r²SCAN gives tetragonal ordered AlP<sub>0.5</sub>As<sub>0.25</sub>Sb<sub>0.25</sub> (P-42m) a mean atomic volume of 23 A^3/atom.
PBEsol gives trigonal ordered CuGa<sub>0.5</sub>Al<sub>0.5</sub>O<sub>2</sub> (P-3m1) (+1% uniaxial strain along [11-20]) a unit-cell parameter a of 2.913 Å, a lattice parameter c of 11.35 Å, a theoretical density of 5.692 g/cm³, a mean nearest-neighbour (NN) spacing of 1.873 Å, a shortest bond length from O to its first coordination sphere of 1.847 Å and a longest O–neighbour distance in the first coordination sphere of 1.981 Å.
PBEsol predicts that trigonal TiSi<sub>3</sub>O<sub>8</sub> (P3m1) (+4.5% biaxial strain in the (10-10) plane) has a calculated minimum direct band gap of 3.854 eV.
PBE gives orthorhombic TiP<sub>2</sub>S<sub>6</sub> (Fdd2) a calculated minimum direct band gap of 1.465 eV.
PBEsol predicts that trigonal Co<sub>3</sub>NiSiPb (P3m1) (-0.5% uniaxial strain along [0001]) has a density of states within about 0.2 eV of the Fermi energy of 1.204 states/eV per atom, a spin polarization around the Fermi energy of -44.49 %, a maximum local spin moment of 0.870 μ_B, a strain energy E<sub>s</sub> of 0.144 meV/atom and a σ (uniaxial, tension positive) of -0.340 GPa.
PBEsol predicts that α-LiAlO2 (R-3m) (+0.5% uniaxial strain along [0001]) (remark: without LO-TO splitting) has a highest-frequency Γ mode without LO–TO splitting of 714 1/cm.
r²SCAN predicts that cubic MnFePt<sub>6</sub> (Fm-3m) (remark: doubtful) has a density of states within about 0.2 eV of the Fermi energy of 0.679 states/eV per atom.
B3PW91 gives cubic carbon (Fd-3m) a calculated minimum direct band gap of 7.459 eV. Experimentally, it has a smallest direct gap of 7.3 eV (diamond, Γ25'v to Γ15c).